First-principles data

When A15 Mo3Pt in Pm-3n is calculated with DFT (PBEsol) (remark: doubtful: it includes the strain energy of another functional's geometry), the formation energy is -0.13 eV/atom.

We ran rSCAN on Cu3Au-type PdCu3 (remark: doubtful: it includes the strain energy of another functional's geometry) and found that its formation energy is -0.11 eV/atom.

We ran DFT (PBEsol) on YSc4N5 in Immm and found that its formation energy is -2.01 eV/atom.

We ran DFT (PBE) on AgAlSSe in R3m and found that its formation energy is -0.55 eV/atom.

When W2Mo2S7Se in Pm is calculated with MS2 (remark: doubtful: it includes the strain energy of another functional's geometry), the formation energy is -0.83 eV/atom.

When SrAl2SnO6 in I-42m is calculated with DFT (PBEsol), the formation energy is -2.52 eV/atom.

When Fe6ZnGa in P2/m is calculated with MACE-MPA-0 (machine-learned potential), the formation energy is 0.01 eV/atom.

We ran DFT (PBEsol) on GaNbO2Se2 in Cmmm and found that its formation energy is -1.22 eV/atom.

When KZrPBr2 in P-6m2 is calculated with DFT (PBEsol), the formation energy is -1.24 eV/atom.

We ran DFT (PBE) on Hf2MoCN2 in P3m1 (remark: doubtful: it includes the strain energy of another functional's geometry) and found that its formation energy is -1.08 eV/atom.

When Sc2AlInN4 in Imma (Imma order with 62% unlike pairs) is calculated with rev-vdW-DF2 (remark: doubtful: it includes the strain energy of another functional's geometry), the formation energy is -1.27 eV/atom.

We ran SevenNet-l3i5 (machine-learned potential) on Y2InHf2N5 in R-3m and found that its formation energy is -1.40 eV/atom.

When BaAl2ZrO6 in R32 is calculated with PW91 (remark: doubtful: it includes the strain energy of another functional's geometry), the formation energy is -2.98 eV/atom.

When Ca2OTe in R-3m is calculated with SevenNet-0 (machine-learned potential), the formation energy is -2.01 eV/atom.

When AgCu3Se2 in R-3m is calculated with LAK (remark: doubtful: it includes the strain energy of another functional's geometry), the formation energy is -0.06 eV/atom.

When GeO2 in I4/mmm is calculated with DFT-LDA (remark: doubtful: it includes the strain energy of another functional's geometry), the formation energy is -1.51 eV/atom. Measurements on GeO2 (phase not stated) find a formation enthalpy of -551 kJ/mol, or -1.9 eV/atom (298 K).